Computed values

ZrO2:La (6.25 cat%) in the monoclinic P21/c phase with compensating V_O on 1.56% of sites, stress-free, one quasi-random Zr30La2O63 cell | r2SCAN+rVV10 | calculated density: 5.874 g/cm³ | effective phonon frequency of the polar modes: 333 cm^-1
gallium-doped tetragonal Hf0.5Zr0.5O2 (space group P42/nmc) with Ga on 12.5% of its cation sites and compensating vacancies on 3.12% of its O sites, clamped to the polar phase's (111) plane at +2% biaxial strain, in its own lowest orientation, one quasi-random Hf14Zr14Ga4O62 cell | r2SCAN+rVV10 (remark: the tetragonal cell is distorted, and is tetragonal only on average) | calculated density: 7.767 g/cm³ | effective phonon frequency of the polar modes: 247 cm^-1
solid Ti(C14H24N)(C7H7) (C14H24N has SMILES Cc1c(C(C)(C)C)[n-]c(C(C)(C)C)c1C, C7H7 has SMILES C1=CC=C[CH-]C=C1), molecular crystal, space group P212121, 4 formula units per primitive cell, hypothetical packing copied from the Zr analogue | rev-vdW-DF2 | calculated density: 1.258 g/cm³ | smallest unit cell dimension: 9.477 Å | middle lattice constant: 13.779 Å | lattice constant along the longest cell axis: 13.958 Å
amorphous phase of Ru50Ta50, without spin | r2SCAN (remark: not checked against measurements; a learned potential made the glass) | ρm: 14.50 g/cm³ | density of states at the Fermi level: 0.72 states/(eV atom)
wurtzite AlN with 16.7% Zn and 8.33% V on the cation sublattice, stress-free, one quasi-random Al36Zn8V4N48 cell | r2SCAN+rVV10 | calculated density: 3.840 g/cm³
wurtzite AlN with 8.33% B and 8.33% Gd on the cation sublattice, stress-free, one quasi-random Al40B4Gd4N48 cell | r2SCAN+rVV10 | calculated density: 3.957 g/cm³ | effective frequency of polar phonons polarized perpendicular to c: 600 cm^-1 | effective polar phonon frequency along c: 564 cm^-1
solid Ga(C3H9As)Br3 (C3H9As has SMILES C[As](C)C), molecular crystal, space group P21/m, 2 formula units per primitive cell | rev-vdW-DF2 | calculated density: 2.747 g/cm³ | length of the unique-axis lattice vector: 10.666 Å | lowest Γ-point optical phonon wavenumber: 14 cm^-1
tantalum disilicide (TaSi2) in No. 180, random distribution of interstitial oxygen, 12.2 per 100 lattice sites | PBEsol (remark: the interstitials may not be on their most stable site) | theoretical density: 8.63 g/cm³ | (V − V_perfect)/V_perfect at equal number of lattice sites (uncertainty ≥ 0.5 pp): 8.8 %
HfO2:Al (6.25 cat%) in the monoclinic P21/c phase with compensating V_O on 1.56% of sites, clamped to the polar phase's (111) plane at +2% biaxial strain, in its own lowest orientation, one quasi-random Hf30Al2O63 cell | r2SCAN+rVV10 | calculated density: 10.131 g/cm³ | effective phonon frequency of the polar modes: 331 cm^-1
monoclinic (P21/c) ZrO2 with Sn on 3.12% of the cation sites, stress-free, one quasi-random Zr31SnO64 cell | r2SCAN+rVV10 | calculated density: 5.883 g/cm³ | effective phonon frequency of the polar modes: 349 cm^-1
ditantalum nitride (Ta2N) in No. 164, B randomly substituted for N, 12.1 per 100 lattice sites, or 36% of the N sites | PBEsol | theoretical density: 15.3 g/cm³ | (V − V_perfect)/V_perfect at equal number of lattice sites (uncertainty ≥ 0.5 pp): 2.8 %
Gd-doped wurtzite GaN with Gd on 33.3% of cation sites, stress-free, one quasi-random Ga32Gd16N48 cell | r2SCAN+rVV10 | calculated density: 6.978 g/cm³ | effective frequency of polar phonons polarized perpendicular to c: 471 cm^-1 | effective polar phonon frequency along c: 398 cm^-1
wurtzite GaN with 12.5% Zn and 4.17% Mo on the cation sublattice, stress-free, one quasi-random Ga40Zn6Mo2N48 cell | r2SCAN+rVV10 | calculated density: 6.077 g/cm³ | effective frequency of polar phonons polarized perpendicular to c: 511 cm^-1 | effective polar phonon frequency along c: 469 cm^-1
In-doped wurtzite AlN with In on 8.33% of cation sites, (0001) film at +2% biaxial strain, one quasi-random Al44In4N48 cell | r2SCAN+rVV10 | calculated density: 3.634 g/cm³ | effective frequency of polar phonons polarized perpendicular to c: 622 cm^-1 | effective polar phonon frequency along c: 578 cm^-1
m-phase HfO2 (P21/c) with a cerium content of 6.25% of all cations, clamped to the polar phase's (111) plane at -1% biaxial strain, in its own lowest orientation, one quasi-random Hf30Ce2O64 cell | r2SCAN+rVV10 (remark: the monoclinic phase is strongly distorted) | calculated density: 9.892 g/cm³ | effective phonon frequency of the polar modes: 268 cm^-1
RhSi in Pnma, randomly placed Si atoms on Rh sites, 3.0 per 100 lattice sites, or 6% of the Rh sites | PBEsol (remark: a cell changed shape, which a film might not allow) | theoretical density: 7.63 g/cm³ | (V − V_perfect)/V_perfect at equal number of lattice sites (uncertainty ≥ 0.5 pp): 1.9 %
Ti-doped t-ZrO2 (P42/nmc, 6.25% Ti on cation sites), clamped to the polar phase's (111) plane at +1% biaxial strain, in its own lowest orientation, one quasi-random Zr30Ti2O64 cell | r2SCAN+rVV10 | calculated density: 5.940 g/cm³ | effective phonon frequency of the polar modes: 212 cm^-1
solid Ga2(C5H10N)2H4 (C5H10N has SMILES C1CC[N-]CC1), molecular crystal, space group P21/c, 2 formula units per primitive cell | rev-vdW-DF2 | calculated density: 1.535 g/cm³ | length of the unique-axis lattice vector: 6.026 Å | lowest Γ-point optical phonon wavenumber: 31 cm^-1
wurtzite ZnO with 4.17% Na and 4.17% Sc on the cation sublattice, stress-free, one quasi-random Zn44Na2Sc2O48 cell | r2SCAN+rVV10 | calculated density: 5.497 g/cm³ | effective frequency of polar phonons polarized perpendicular to c: 406 cm^-1 | effective polar phonon frequency along c: 372 cm^-1
m-phase HfO2 (P21/c) with a titanium content of 25% of all cations, stress-free, one quasi-random Hf24Ti8O64 cell | r2SCAN+rVV10 | calculated density: 8.938 g/cm³ | effective phonon frequency of the polar modes: 329 cm^-1
B-doped wurtzite AlN with B on 2.08% of cation sites, stress-free, one quasi-random Al47BN48 cell | r2SCAN+rVV10 | calculated density: 3.288 g/cm³ | effective frequency of polar phonons polarized perpendicular to c: 676 cm^-1 | effective polar phonon frequency along c: 624 cm^-1
HfO2:Nd (6.25 cat%) in the monoclinic P21/c phase with compensating V_O on 1.56% of sites, clamped to the polar phase's (001) plane at -2% biaxial strain, in its own lowest orientation, one quasi-random Hf30Nd2O63 cell | r2SCAN+rVV10 | calculated density: 10.244 g/cm³ | effective phonon frequency of the polar modes: 351 cm^-1
m-phase ZrO2 (P21/c) with a cerium content of 12.5% of all cations, clamped to the polar phase's (111) plane at +2% biaxial strain, in its own lowest orientation, one quasi-random Zr28Ce4O64 cell | r2SCAN+rVV10 | calculated density: 6.150 g/cm³ | effective phonon frequency of the polar modes: 319 cm^-1
magnesium-doped tetragonal Hf0.5Zr0.5O2 (space group P42/nmc) with Mg on 6.25% of its cation sites and compensating vacancies on 3.12% of its O sites, clamped to the polar phase's (111) plane at +2% biaxial strain, in its own lowest orientation, one quasi-random Hf15Zr15Mg2O62 cell | r2SCAN+rVV10 (remark: the tetragonal cell is distorted, and is tetragonal only on average) | calculated density: 7.856 g/cm³ | effective phonon frequency of the polar modes: 264 cm^-1